DFT results

## RhNb4 [I4/m]
PET-OMat-S (machine-learned potential) results
cell volume per atom: 17.5 A^3/atom